nitrogen substituting for oxygen in amorphous indium gallium zinc oxide (In:Ga:Zn = 2:1:2), original O-site coordination: 1 Ga + 2 In at 1.90, 2.04 and 2.11 Å, respectively | HISS (remark: a learned potential made the glass; not checked against measurements, and a related check on crystals missed; one site in one model) | reaction energy Er for occupying the vacant O site from ½N₂ (charge state going from 0 to -1, electron chemical potential at the CBM, negative if downhill): 0.08 eV | reaction energy Er for occupying the vacant O site from ½N₂ (charge state going from +2 to -1, electron chemical potential at the CBM, negative if downhill): -0.11 eV
the gas-phase reaction AlCl2Br → AlCl2 + Br | a collision-limit estimate on ωB97M-V//PBE0-D3(BJ) (remark: not checked against measurements) | upper limit of log10 k∞ (k∞ in s⁻¹) at 200 °C: -28.6 | upper limit of log10 k∞ (k∞ in s⁻¹) at 300 °C: -20.8 | upper limit of log10 k∞ (k∞ in s⁻¹) at 400 °C: -15.2
gas-phase reaction InMe3(CO) → InMe3 + CO | PBE0-D3(BJ) (remark: this method missed its lab check) | ΔH_diss(298 K) of the bond: 17.1 kJ/mol | ΔS_rxn at 298 K and 1 bar: 124 J/(mol K)
amorphous SiO2 with 4.1 OH per nm², reaction O-H* + MoO2Br2 → O-MoO2Br* + HBr, 1.45 nm² cell | ωB97M-V//r2SCAN+rVV10 (remark: not checked against measurements; one patch of a glass that a learned potential made; the slab has a lower form) | final-state energy with products adsorbed, relative to reactants at infinite separation: -0.27 eV | net reaction energy with reactants and products at infinite separation: 0.05 eV | E_des of the gaseous product: 0.32 eV
a-HfO₂ (6.7 OH/nm²), reaction Hf(NMe2)4 → Hf(NMe2)3* + NMe2* (Hf(NMe2)4 = tetrakis(dimethylamido)hafnium), in-plane cell area 1.19 nm² | ωB97M-V//r2SCAN+rVV10 (remark: not checked against measurements; one patch of a glass that a learned potential made) | final-state energy with products adsorbed, relative to reactants at infinite separation: -1.49 eV
one Bi atom on free-standing monolayer 1H-WSe2 with two Se vacancies, one in each face and as close as they can be | RPBE on r2SCAN+rVV10 geometries (remark: the same calculation in r2SCAN+rVV10 missed its lab check) | Eb at the lowest-energy site, relative to the free atom (positive = bound): 1.48 eV | ETS (through-sheet penetration, free atom = 0): 1.70 eV | energy of the most strongly bound site measured from the adatom state on the pristine sheet: -1.54 eV | energy difference between the penetration transition state and an adatom on the pristine sheet, positive if the transition state is higher: 1.64 eV
reaction Ru(Me-amd)(CO)* → Ru(CO)* + Me-amd* on Ru(10-11), Me-amd: N,N'-dimethylacetamidinate | harmonic transition-state theory on rev-vdW-DF2 (remark: this method missed its lab check on barriers; close to its periodic image, so may depend on the cell's size) | 200 °C forward rate constant, log10(k/s⁻¹): 9.4 | 300 °C forward rate constant, log10(k/s⁻¹): 10.4 | 400 °C forward rate constant, log10(k/s⁻¹): 11.0
indium arsenide (space group #216), Cd on In's site at the coherent twin boundary on (111), rotation twin, q = -1 | r2SCAN meta-GGA | QTAIM charge of Cd in the site adjacent to the fault plane: 0.57 e | nearest-neighbour distance of Cd at the site closest to the fault plane: 2.638 angstrom | cadmium Bader net charge away from the fault (bulk-like site): 0.56 e | dNN(Cd) far from the fault: 2.635 angstrom